First-principles data

At the PBEsol ΔSCF on r2SCAN+rVV10 geometries level, an O atom (bonded to C, and to Si and Ti of the surface) of intact adsorbed CoCp(CO)2 on clean C54-TiSi2(001) (areal coverage of 0.64 per square nanometer) (remark: its lab check passed, but had no case like this; the thin slab distorts; the surface is metastable, as it has a lower form; at best metastable, as a reacted form is lower; a bond of the surface opens) shows a BE(O 1s) relative to the Fermi edge with single-line experimental calibration of 531.80 eV.